- PtAu2 [P-3m1], (0001) surface, 14.1 Å film: EAM (force field) surface energy 0.21 J/m2
- V₂Rh₃ [No. 71], (010) surface plane, 7.1 Å film: optB88-vdW (remark: doubtful: it includes the strain energy of another functional's geometry) surface energy 2.91 J/m2
- Hf₃RhCo₂ [No. 65], (100) surface plane, 4.5 Å film: DFT (PBEsol) surface energy 1.71 J/m2
- CmAs [No. 225], (001) surface plane, 5.8 Å film: DFT-LDA (remark: doubtful: it includes the strain energy of another functional's geometry) surface energy 0.89 J/m2
- Hf3Si2 [P4/mbm], (100) surface, 10.5 Å film: HSE06 hybrid DFT (remark: doubtful: it includes the strain energy of another functional's geometry) surface energy 2.51 J/m2
- Pd2CuIn4 [R-3m], (10-11) surface, 3.6 Å film: DFT (PBEsol) surface energy 0.81 J/m2
- TaW₆ [No. 139], (100) surface plane, 6.3 Å film: HSE06 hybrid DFT (remark: doubtful: it includes the strain energy of another functional's geometry) surface energy 4.40 J/m2
- Ag₅Al [No. 65], (010) surface plane, 18.1 Å film: DFT-LDA surface energy 1.30 J/m2
- Cd₄HgSSe₄ [No. 44], (100) surface plane, 6.4 Å film: PET-OMat-S (machine-learned potential) surface energy 0.27 J/m2
- CaCo₂Si₂N [No. 139], (100) surface plane, 7.4 Å film: r2SCAN+rVV10 surface energy 2.17 J/m2
- InB₂P₂As [No. 156], (112̄0) surface plane, 5.2 Å film: r2SCAN meta-GGA surface energy 0.60 J/m2
- α-cristobalite GeO2 [P41212], (001) surface, 9.0 Å film: r2SCAN+D3(BJ) (remark: doubtful: it includes the strain energy of another functional's geometry) surface energy 1.79 J/m2
- SrAgAl₂Si [No. 44], (010) surface plane, 6.6 Å film: PET-MAD-S 1.6 (machine-learned potential) surface energy 0.96 J/m2
- Mg₅Zn [No. 123], (110) surface plane, 11.2 Å film: DFT-LDA (remark: doubtful: it includes the strain energy of another functional's geometry) surface energy 0.84 J/m2
- VCu2 [P6/mmm], (10-10) surface, 10.7 Å film: SevenNet-0 (machine-learned potential) surface energy 1.82 J/m2
- AgAl₆ [No. 166], (112̄0) surface plane, 4.3 Å film: EAM (force field) surface energy 1.12 J/m2
- KBiTe₂ [No. 166], (101̄0) surface plane, 5.2 Å film: DFT (PBEsol) surface energy 0.50 J/m2
- Ga₃Al₂As₃Sb₂ [No. 8], (010) surface plane, 8.3 Å film: PET-MAD-S 1.6 (machine-learned potential) surface energy 0.66 J/m2
- Au₂Sb [No. 194], (0001) surface plane, 17.1 Å film: DFT (PBEsol) surface energy 1.25 J/m2
- ordered Ga₀.₅Al₀.₅Cl₂ [No. 14], (001) surface plane, 4.7 Å film: HSE12 (remark: doubtful: it includes the strain energy of another functional's geometry) surface energy 0.01 J/m2
- CoPt₂Ni₃ [No. 164], (101̄0) surface plane, 4.6 Å film: DFT (PBEsol) surface energy 2.27 J/m2
- Ga₆PAs₅ [No. 5], (100) surface plane, 6.0 Å film: HSE12 (remark: doubtful: it includes the strain energy of another functional's geometry) surface energy 0.75 J/m2
- TiCoP [Pnma], (010) surface, 5.3 Å film: HSE06 hybrid DFT (remark: doubtful: it includes the strain energy of another functional's geometry) surface energy 2.88 J/m2
- CsKPdH₂ [No. 107], (110) surface plane, 12.0 Å film: r2SCAN meta-GGA surface energy 0.17 J/m2
- MgCd₂HgTe₄ [No. 160], (112̄0) surface plane, 11.5 Å film: HISS (remark: doubtful: it includes the strain energy of another functional's geometry) surface energy 0.28 J/m2
- Pb₂CdTe₃ [No. 71], (001) surface plane, 6.6 Å film: r2SCAN+rVV10 surface energy 0.63 J/m2
- NaLiTe [Pnma], (010) surface, 11.4 Å film: GAM surface energy 0.32 J/m2
- AlB2-type HfB2 [P6/mmm], (11-20) surface, 10.9 Å film: DFT (PBEsol) surface energy 4.03 J/m2
- K₃H₂F [No. 71], (100) surface plane, 9.7 Å film: DFT (PBEsol) surface energy 0.35 J/m2
- BeCu [No. 221], (110) surface plane, 9.4 Å film: r2SCAN meta-GGA surface energy 1.99 J/m2
- CaGa2Sn [Pnma], (001) surface, 11.3 Å film: AM05 (remark: doubtful: it includes the strain energy of another functional's geometry) surface energy 0.57 J/m2
- Fe2AlSi [P4/mmm], (110) surface, 7.9 Å film: DFT-LDA (remark: doubtful: it includes the strain energy of another functional's geometry) surface energy 2.87 J/m2